When MgCdGa4O8 [F-43m] is calculated with DFT-PBE (remark: doubtful), the m_h* (harmonic average over directions) is 3.608 m_0.

We ran PBE+D3 on Mg3Zn5S4Se4 [Pm] (+1.5% uniaxial strain along [010]) and found that its m_h* (harmonic average over directions) is 0.421 m_0.

We ran mBJ on MgZnO2 [P3m1] and found that its m_h* (harmonic average over directions) is 1.496 m_0.

When KInS2 [R-3m] (-0.75% (0001) biaxial strain) is calculated with TASK, the m_h* (harmonic average over directions) is 0.739 m_0.

We ran PBE+D3(BJ) on CdZnAsI [P3m1] (remark: doubtful: the gap is so narrow that the bands may be inverted) and found that its m_h* (harmonic average over directions) is 0.090 m_0.

When Zn2Sn2GeO8 [C2/m] (on the lattice of Cd2Sn2GeO8) is calculated with TPSS (remark: doubtful), the m_h* (harmonic average over directions) is 4.648 m_0.

When K4CdP2 [R-3m] is calculated with DFT-r2SCAN, the m_h* (harmonic average over directions) is 2.376 m_0.

When YIn2Al2N5 [Cm] (uniaxially strained by -2% along [010]) is calculated with DFT-PBE, the m_h* (harmonic average over directions) is 1.275 m_0, the energy difference ΔE with respect to the unstrained lattice is 3.415 meV per atom and the σ_uniaxial (tensile > 0) is -3.802 GPa.

When a sheet of In2GaSb3Se9 is calculated with DFT-PBE, the m_h* (harmonic average over directions) is 0.389 m_0.

We ran PBE+D3(BJ) on AuCu2I3 [P3m1] (+2.4% [11-20] uniaxial strain, lateral dimensions fixed) (remark: doubtful: the differences between the cells may be largely numerical noise or rounding) and found that its m_h* (harmonic average over directions) is 0.341 m_0.

We ran DFT-PBE on CsFeS2 [Immm] (+1% uniaxial strain along [010]) (remark: doubtful: it relaxed to a cell whose proportions differ from the given one's by over 8%) and found that its m_h* (harmonic average over directions) is 1.861 m_0, its maximum atom-resolved spin moment is 2.692 μ_B, its energy difference ΔE with respect to the unstrained lattice is 0.276 meV per atom and its σ_uniaxial (tensile > 0) is 0.291 GPa.

We ran GLLB-SC on GaAlO3 [R3c] (-3% (0001) biaxial strain) and found that its m_h* (harmonic average over directions) is 1.767 m_0.

When Zr2N2O [I4/mmm] is calculated with DFT-PBEsol (remark: doubtful), the m_h* (harmonic average over directions) is 0.656 m_0.

We ran DFT-PBEsol on a sheet of ZrSSe (in-plane ε_xx = ε_yy = +0.5%) and found that its m_h* (harmonic average over directions) is 0.196 m_0, its energy difference ΔE with respect to the unstrained lattice is 0.477 meV per atom and its average in-plane stress (tensile positive) is 0.430 N/m.

When Cs2AgYCl6 [Fm-3m] (uniaxially strained by +4.5% along [001]) is calculated with DFT-r2SCAN, the m_h* (harmonic average over directions) is 0.871 m_0.

When SrTiO3 [Pnma] (with the lattice vectors of SrHfO3) is calculated with DFT-PBEsol (remark: doubtful), the m_h* (harmonic average over directions) is 1.245 m_0.

When Mg3NCl3 [Pm-3m] is calculated with DFT-PBEsol (remark: doubtful), the m_h* (harmonic average over directions) is 0.632 m_0.

When ZrTiN2O [Cm] (P = 20 GPa) is calculated with DFT-PBE, the m_h* (harmonic average over directions) is 0.847 m_0.

When CdZn5O6 [Pmm2] (+2.4% (001) biaxial strain, out-of-plane dimension fixed) is calculated with DFT-PBE, the m_h* (harmonic average over directions) is 0.199 m_0 and the average of the two in-plane principal stresses (tension taken as positive) is 5.576 GPa.

When a sheet of InCl3 (with the lattice vectors of InBr3) is calculated with DFT-r2SCAN (remark: doubtful), the m_h* (harmonic average over directions) is 5.787 m_0.

We ran optB88-vdW on SiO2 [C2] (-3% [010] uniaxial strain, lateral dimensions fixed) (remark: doubtful) and found that its m_h* (harmonic average over directions) is 4.926 m_0.

We ran PBE+SOC on LiAgS [P4/nmm] (remark: doubtful) and found that its m_h* (harmonic average over directions) is 0.956 m_0.

We ran PBE+D3(BJ) on SnPtS2Se2 [Pm] (remark: doubtful: the gap is so narrow that the bands may be inverted) and found that its m_h* (harmonic average over directions) is 0.299 m_0.

When GeSi2N4 [Cc] (-3% uniaxial strain along [001]) is calculated with PBE+D3(BJ) (remark: doubtful), the m_h* (harmonic average over directions) is 1.208 m_0.

When GeSi5N8 [Pm] (uniaxially strained by +1% along [100]) is calculated with DFT-PBE, the m_h* (harmonic average over directions) is 1.114 m_0, the energy difference ΔE with respect to the unstrained lattice is 0.897 meV per atom and the σ_uniaxial (tensile > 0) is 2.779 GPa.

We ran LDA (VWN) on CdSnS2 [R3m] (uniaxially strained by +1.5% along [1-100]) and found that its m_h* (harmonic average over directions) is 0.410 m_0.

We ran TASK on Pb3SSe2 [P-3m1] (remark: doubtful) and found that its m_h* (harmonic average over directions) is 0.148 m_0.

When WMoSSe3 [P3m1] (-2.25% (0001) biaxial strain, out-of-plane dimension fixed) is calculated with PBE+D3(BJ), the m_h* (harmonic average over directions) is 0.979 m_0, the energy difference ΔE with respect to the unstrained lattice is 16.20 meV per atom and the average of the two in-plane principal stresses (tension taken as positive) is -6.155 GPa.

When Mg4SSeTe2 [Amm2] is calculated with r²SCAN+rVV10 (remark: doubtful), the m_h* (harmonic average over directions) is 0.528 m_0.

We ran DFT-PBE on ZnGeO3 [C2/c] (uniaxially strained by +3.6% along [001]) (remark: doubtful) and found that its m_h* (harmonic average over directions) is 2.043 m_0.

We ran MS2 on GaBN2 [P3m1] and found that its m_h* (harmonic average over directions) is 0.654 m_0.

We ran PBE+D3(BJ) on Zn4SSe2Te [P3m1] and found that its m_h* (harmonic average over directions) is 0.269 m_0.